Computed values

Task: estimate the transition-state theory on optB88-vdW//r2SCAN+rVV10 (no better than guessing on published processes) result for the initial uptake of (cyclopentadienyl)tris(dimethylamido)hafnium after the inhibitor pyridine (100 Pa; a full layer wherever it stays) on clean Cu(111) vs. amorphous HfO2 with 6.7 OH/nm² (at 10 Pa precursor) (remark: r2SCAN+rVV10 missed its lab check on sticking probabilities; first steps on ideal surfaces, not a film's selectivity; one patch of a glass that a learned potential made; this approach missed its lab check on selectivity; uptake on Cu(111) is rough).
Answer: log10 of the relative uptake rate on Cu(111) versus HfO2 at 150 °C -0.1, log10 of the relative uptake rate on Cu(111) versus HfO2 at 250 °C -0.8 and log10 of the relative uptake rate on Cu(111) versus HfO2 at 350 °C -1.6